- SiO$_2$/GaN system (polar GaN orientations), Ga atom (bonded to 1 H at 1.82 Å and 4 N at 1.97 to 2.02 Å; bonded to the added H; 5.8 Å into the GaN from the interface at the Ga face (0001) of GaN) at interstitial H (charge -1; 5.2 Å into the GaN from the interface at the Ga face (0001) of GaN) in a stack: r²SCAN ΔSCF on HSE06 geometries (remark: atoms' shifts narrowly missed their lab check; one small model of the interface) Ga 2p core-level shift (CLS) referenced to the same atom in the defect-free cell -0.70 eV
- pair of neutral K and Kr atoms in vacuum, interaction energy as a fraction of the bare internuclear repulsion, lowest state identified: scalar-relativistic r²SCAN (remark: not checked against measurements) interatomic screening function at 1.2 Å separation 0.00838, interatomic screening function at 1.3 Å separation 0.00662, interatomic screening function at 1.4 Å separation 0.00526, interatomic screening function at 1.5 Å separation 0.00414, interatomic screening function at 1.6 Å separation 0.00325, interatomic screening function at 1.8 Å separation 0.00196